Computed values

r²SCAN+rVV10 predicts that ordered In0.5Al0.5Se (P-1, triclinic) has a calculated rate of change of the minimum vertical gap with the natural logarithm of volume of 4.90 eV and a bulk modulus of elasticity of 19.8 GPa. HSE06 gives MnCr2GeS6 (R3, rhombohedral) a calculated direct band gap of 1.63 eV. r²SCAN+rVV10 predicts that CeSb (Fm-3m, cubic) has an absolute local spin moment on Ce including SOC of 1.01 μ_B. r2SCAN predicts that ScNb2Ga2 (P4/mbm, tetragonal) has an electric field gradient V_zz at Sc of 1.79 ×10²¹ V/m², an asymmetry parameter of the electric field gradient at Sc of 0.00, a magnitude of C_Q(Sc) of 9.52 MHz, a highest zero-field quadrupole resonance frequency of the Sc nuclei of 2.04 MHz, an electric field gradient V_zz at Nb of 6.79 ×10²¹ V/m² and an asymmetry parameter of the electric field gradient at Nb of 0.73. r2SCAN gives Sc2MoNi9 (P4/mmm, tetragonal) an electric field gradient V_zz at Sc of -0.08 ×10²¹ V/m², an asymmetry parameter of the electric field gradient at Sc of 0.00, a magnitude of C_Q(Sc) of 0.449 MHz, a highest zero-field quadrupole resonance frequency of the Sc nuclei of 0.096 MHz, an electric field gradient V_zz at Mo of 2.16 ×10²¹ V/m² and an asymmetry parameter of the electric field gradient at Mo of 0.00. r2SCAN gives Y2Mo4O15 (P21/c, monoclinic) a B/G of 1.64, a longitudinal sound velocity of 4.61 km/s, a shear wave velocity of 2.67 km/s, a v_m of 2.97 km/s, a Debye temp. of 351 K and a κ_min of 0.88 W/m-K. r²SCAN+U gives K2MnF4 (I4/mmm, tetragonal) a shear modulus μ of 21.8 GPa, a Young's modulus (Y) of 57.0 GPa, a negative ratio of transverse to axial strain of 0.30, a density of 3.02 g/cm^3, a bulk modulus of elasticity of 48.6 GPa and an A^U of 0.51. In the lab, it shows a density of 3 g/cm³ (K2NiF4 type, pycnometry). r2SCAN gives Ti2GeN (R-3m, rhombohedral) a mean Bader effective charge Q_B of Ti of 1.49 e, a mean Bader effective charge Q_B of Ge of -1.05 e and a mean Bader effective charge Q_B of N of -1.92 e. r²SCAN+rVV10 predicts that Rb2AuCl (Cmcm, orthorhombic) has an electric field gradient V_zz at Cl of -0.53 ×10²¹ V/m², an asymmetry parameter of the electric field gradient at Cl of 0.31, a magnitude of C_Q(Cl) of 1.04 MHz and a highest zero-field quadrupole resonance frequency of the Cl nuclei of 0.529 MHz. r2SCAN gives ErCu4Al8 (I4/mmm, tetragonal) a L* of 84, a colour parameter a* of 0.00, a colour coordinate b* of -1 and a CIE 1976 a,b chroma of 1. r²SCAN+rVV10 predicts that Sr10Bi4O3 (I4/mmm, tetragonal) has a volume per atom of 29.0 Å³ per atom. r²SCAN+rVV10 gives Rb2LiNp2Se6 (C2/m, monoclinic) a magnetic moment per atom of 0.00 μ_B/atom.